r²SCAN+rVV10 run on WMoSeS3 (space group #187) finished: energy separation between the two highest valence bands = 0.00 eV
r²SCAN+rVV10 run on C4H5N3I2 (space group P-1) finished: energy separation between the two highest valence bands = 0.10 eV